Simulation summary

We ran r²SCAN on KAgPb2 (space group Cmcm) and found that its states at the Fermi level is 0.24 per eV per atom. When Y2ThRu3 (space group P-3m1) is calculated with r²SCAN, the states at the Fermi level is 0.51 per eV per atom. We ran r²SCAN on Ni8Pt2Zn (space group C2/m) and found that its states at the Fermi level is 0.91 per eV per atom. When Ta2VMn (space group P4/mmm) is calculated with r²SCAN, the states at the Fermi level is 0.69 per eV per atom.